PW91 gives the (100) face of TaNbAsP (space group Imm2, orthorhombic) (10.1 Å thick film) (remark: doubtful: it includes the strain energy of another functional's geometry) an E_surf of 2.4 J/m².